Crystal; Symmetry; Functional; Reflectivity at 589 nm [%]; Real part of the complex refractive index at 589 nm; Extinction coefficient κ (λ = 589 nm); Real part of the complex refractive index at 193 nm; Extinction coefficient κ (λ = 193 nm)
ordered Hf0.5Zr0.5PtPd2; P4/mmm; r2SCAN; 62.15; 6.244; 3.677; 1.139; 2.196